Simulation summary

We ran r2SCAN+rVV10 on triclinic ZrO(C4O4) (No. 1) and found that its lowest optical phonon frequency is 89 1/cm, its highest zone-centre vibrational frequency including the LO shift is 1853 1/cm, its total width of the hyperbolic bands is 751 1/cm and its lowest polar transverse optical phonon frequency ω_TO is 89 1/cm. When rhombohedral CaAgCl3 (No. 161) is calculated with r2SCAN+rVV10, the ΔE_f is -1.93 eV/atom. We ran hybrid DFT (HSE06) on half-Heusler TiRhSb (F-43m) and found that its theoretical smallest direct band-gap energy E_g,dir is 2.40 eV and its theoretical energy gap including spin-orbit interaction is 1.44 eV. When TaNbO4Br2 (Amm2) is calculated with HSE06+D3, the theoretical smallest direct band-gap energy E_g,dir is 2.13 eV and the D_calc is 6.21 g/cm³.